Crystal; Theory; d_min(Cl–Ti), adsorbate Cl to surface Ti [Å]; d_C–H of the adsorbed species [Å]; d_C–Si of the adsorbed species [Å]; Maximum Si-Cl bond length within the adsorbate [Å]
SiCl₃CH₃ adsorbed on the TiSi₂ (131) facet terminated by silicon and titanium (C54 structure, a axis shortest, c axis longest); rev-vdW-DF2; 2.69; 1.10; 1.84; 2.10